DFT results

Crystal & Method & Remark & Density of states within about 0.2 eV of the Fermi level [states/eV per atom] & Mean Fermi velocity [10⁵ m/s] \\
\hline
L12 NiAu3 & r²SCAN & doubtful & 0.742 & 4.418 \\